Calculated properties

rhombohedral SnGeS₂ (R3̄m) was studied in DFT (PBEsol), where its formation energy equals -0.37 eV/atom. tetragonal calcium magnesium nickel oxide (Ca₂MgNiO₆) (P4/mmm) was studied in PET-OMat-S (machine-learned potential), where its lowest optical phonon at the zone centre (negative if imaginary) equals -95.93 cm⁻¹. Within RPBE, trigonal V₂SSe₂ (P3̄m1) (pressure: 4 GPa) is found to have a calculated band gap of 0.00 eV. Within AM05, orthorhombic zirconium cobalt nickel silicide (Zr₃Co₂Ni₂Si₅) (Pmm2) (remark: doubtful: it includes the strain energy of another functional's geometry) is found to have a formation energy of -0.58 eV/atom.